DFT results

Within HSE06 hybrid DFT, a Ru-on-Al substitution in ordered Ga₀.₁₂₅Al₀.₈₇₅N (space group Cm) (ordered compound, not a random alloy, Wyckoff site 4b, 4 × N at d_avg = 1.89 Å) is found to have a minimum Ru–N interatomic distance in charge state -1 of 2.09 Å, a distance of the Ru atom from the lattice site, charge -1 of 0.18 Å, a minimum Ru–N interatomic distance in charge state -2 of 2.17 Å and a distance of the Ru atom from the lattice site, charge -2 of 0.23 Å. Interstitial Ru in wurtzite GaN (space group P63mc) was studied in HSE06 hybrid DFT, where its minimum Ru–N interatomic distance in charge state +2 equals 2.18 Å and its minimum Ru–N interatomic distance in charge state 0 equals 1.80 Å. Within HSE06 hybrid DFT, a Ru-on-In substitution in ordered In₀.₁₂₅Al₀.₈₇₅N (space group Cm) (alloy with ordered site occupancies) is found to have a minimum Ru–N interatomic distance in charge state -1 of 2.05 Å, a distance of the Ru atom from the lattice site, charge -1 of 0.20 Å, a minimum Ru–N interatomic distance in charge state -2 of 2.12 Å and a distance of the Ru atom from the lattice site, charge -2 of 0.26 Å.